DFT results

Q: What does r2SCAN give for Nb4InO5F (P4/mmm)?
A: The ħω_p (intraband, unscreened) is 2.53 eV, the lowest principal unscreened plasma frequency is 0.77 eV, the lowest bulk plasmon energy is 12.60 eV, the total solar absorptance of an opaque surface is 62 %, the visible light transmittance of a 10 nm film is 35 % and the width of the hyperbolic region is 0.34 eV.

Q: What does r2SCAN+rVV10 give for Zr3SbSe8 (R-3m)?
A: The volume-normalised absorption cross-section of a small spherical particle in water over 400–700 nm is 13 μm²/μm³ and the volume-normalised absorption cross-section of a small spherical particle in water over 700–1350 nm is 2.3 μm²/μm³.